Q: What does r2SCAN give for Pt3CuSn [C2/c, monoclinic]?
A: The resistivity times mean free path along worst axis is 13.2 ×10⁻¹⁶ Ω m².